| formula | symmetry | system | method | remark | result |
|---|---|---|---|---|---|
| Pt$_{2}$Ni$_{3}$Cu(001) slab | P2/m | 6.2 Å slab | GGA-PBEsol | - | average DOS within approximately ±0.2 eV of the Fermi level 2.268 states/eV per atom |
| Hf$_{3}$S$_{4}$Se$_{2}$ | - | Br at the S position (Br$_\text{S}$) (site 3 of 4) in a sheet, 1 out of 12 | WC | doubtful | net spin magnetization integrated over the cell 0.013 Bohr magnetons; largest local spin magnetic moment μ$_{spin}$ 0.001 Bohr magnetons |
| strontianite (strontium carbonate) | Pnma | (001)-oriented surface, 4.3 Å slab | PBE+D3 | doubtful: it includes the strain energy of another functional's geometry | surface energy γ 0.8 J/m2 |
| alpha-quartz germanium oxide | P3$_{2}$21 | neutral Ge-site vacancy (V$_\text{Ge}$), 27-atom cell, Ge-rich growth conditions | PBEsol+D3(BJ) | doubtful: it includes the strain energy of another functional's geometry | ΔE$_{f}$ 11.2 eV |
| Ga$_{3}$PAsSb | P3m1 | Sn at the Sb position (Sn$_\text{Sb}$), 1 out of 4 | GGA-PBE | doubtful: the moment doesn't fit the electron count, so bands are partly filled on this k-mesh | net spin magnetization integrated over the cell 0.657 Bohr magnetons; largest local spin magnetic moment μ$_{spin}$ 0.118 Bohr magnetons |
| WMoSe4 | P-3m1 | Nb substituting for W, 1 in 6 | PET-OMat-S (machine-learned potential) | doubtful: it includes the strain energy of another functional's geometry | substitution energy E$_{sub}$ -1.0 eV |
| ScInN2 | I41/amd | (001) surface, 6.8 Å film | DFT-LDA | - | ionisation energy 4.2 eV |
| HfSnS$_{2}$Se$_{2}$ | P2/m | - | PBE+D3(BJ) | - | average layer-to-layer distance 5.918 angstrom |
| InGaAlP3 | Imm2 | neutral In vacancy, 30-atom cell | r²SCAN | - | net spin magnetization integrated over the cell 1.074 Bohr magnetons; largest local spin magnetic moment μ$_{spin}$ 0.156 Bohr magnetons |
| ordered Sn$_{0.5}$Ge$_{0.5}$F$_{2}$ | P2$_{1}$ | - | r²SCAN+rVV10 | - | average volume per atom 16 Å³/atom |
| ordered Zn$_{0.5}$Cd$_{0.5}$Se$_{0.5}$Te$_{0.5}$ | Cm | - | GGA-PBEsol | - | computed band gap E$_{g}$ 0.1 eV |
| CaZnO2 | P3m1 | Ag substituting for Ca (site 1 of 3), 1 in 12 | vdW-DF-C09 | - | computed maximum bandgap in the neighbourhood of the Fermi energy 1.329 eV; computed energy of the lowest unoccupied state relative to the highest occupied state 0.000 eV |